Calculated properties

Crystal; System; Functional; Remark; Ground-state QTAIM charge of O [e]; Atoms-in-molecules (AIM) charge on O with the core vacancy present and its charge counted [e]
amorphous Al2O3 with 7.2 OH per nm²; "surface O atom (bonded to 3 Al; accepting an H bond from O; 2.9 Å below the adsorbate-free surface's top heavy atom) beside intact adsorbed Al(NMe2)3, coverage 0.90 per nm²"; r²SCAN on r²SCAN+rVV10 geometries; "one small patch, and a learned potential made the glass; the surface is metastable, as it has a lower form; at best metastable, as a reacted form is lower; a bond of the surface opens"; -1.63; -0.94